| Crystal | Symmetry | System | Method | Result |
|---|---|---|---|---|
| MnGa | Cmcm | +2.4% shear, axes [100] and [010] | r²SCAN | mean distance to the nearest neighbour 2.545 Å; shortest distance from Mn to its first shell of neighbours 2.545 Å; longest distance from Mn to its first shell of neighbours 3.050 Å |
| Pb3CdS2Se2 | R3m | +1.2% shear, axes [11-20] and [1-100] | HSE | mean distance to the nearest neighbour 2.919 Å; shortest distance from Pb to its first shell of neighbours 2.947 Å; longest distance from Pb to its first shell of neighbours 3.066 Å |